DFT results

r²SCAN run on Rh3AuAl4 (P4/mmm, #123) finished: unscreened intraband plasma energy = 5.23 eV, minimum unscreened ħω_p over polarizations = 5.10 eV, lowest plasmon energy = 19.26 eV, Q_LSP (−ε′/ε″) at 633 nm = 0.52, opaque-surface solar absorptance α_sol = 39 %, visible transmittance T_vis at a film thickness of 10 nm = 35 %
r²SCAN run on Ta4Nb3Zn (P4/mmm, #123) finished: unscreened intraband plasma energy = 5.75 eV, minimum unscreened ħω_p over polarizations = 3.72 eV, lowest plasmon energy = 20.46 eV, Q_LSP (−ε′/ε″) at 633 nm = 0.32, opaque-surface solar absorptance α_sol = 34 %, visible transmittance T_vis at a film thickness of 10 nm = 24 %
r²SCAN run on ZrZn3 (P63/mmc, #194) finished: unscreened intraband plasma energy = 4.22 eV, minimum unscreened ħω_p over polarizations = 4.02 eV, lowest plasmon energy = 14.92 eV, Q_LSP (−ε′/ε″) at 633 nm = 0.03, opaque-surface solar absorptance α_sol = 44 %, visible transmittance T_vis at a film thickness of 10 nm = 28 %
r²SCAN run on ordered Ba0.5Ca0.5Pd2 (F-43m, #216) finished: unscreened intraband plasma energy = 2.50 eV, lowest plasmon energy = 8.37 eV, opaque-surface solar absorptance α_sol = 47 %, visible transmittance T_vis at a film thickness of 10 nm = 24 %, absorptive part ε2 of the interband dielectric function averaged from 800 to 2500 nm = 24